Computed values

| Compound | Symmetry | System | Functional | Result |
|---|---|---|---|---|
| Si2Sn3 | R3m | - | N12 | volume 28.2 Å³ per atom |
| FeO6RuSr | P-31c | -1.5% (0001) biaxial strain | mBEEF | net magnetic moment 0.67 μB per atom |
| zinc gallium sulfide (ZnGa2S4) | P-3m1 | - | rev-vdW-DF2 | computed band gap 0.57 eV |
| Ti2PSb | P63/mmc | - | r2SCAN meta-GGA | volume 18.0 Å³ per atom |